Simulation summary

| Crystal | Symmetry | Case | Theory | Remark | Result |
|---|---|---|---|---|---|
| Al5InSb2As4 | P3m1 | - | WC | - | calculated E$_g$ (direct) 0.447 eV |
| TiFe$_4$Zn | F$\bar{4}$3m | +1.6% biaxial strain in the (110) plane | mBEEF | doubtful | density of states within about 0.2 eV of the Fermi energy 0.671 states/eV per atom; degree of spin polarisation around E$_F$ -31.45 %; maximum local spin moment 2.072 Bohr magnetons |
| Ag2In3Bi | Fmm2 | - | WC | doubtful: it includes the strain energy of another functional's geometry | formation energy -0.02 eV atom⁻¹ |
| ZrIrPb | P$\bar{6}$2m | - | PET-MAD-S 1.6 (machine-learned potential) | - | minimum optical phonon frequency ω$_{min}$ at the Γ point (imaginary modes negative) 14.62 cm⁻¹ |